Computed values

[DFT (PBEsol)] Cu2HgSnS2Te2 [C2]: density of states within about 0.2 eV of the Fermi level = 0.054 states/eV per atom
[r2SCAN meta-GGA] Y3IrCuNiAl3 [P-62c]: density = 6.447 g/cm³, mean distance to the nearest neighbour = 2.730 Å, lattice constant a = 7.017 Å, lattice constant c = 7.998 Å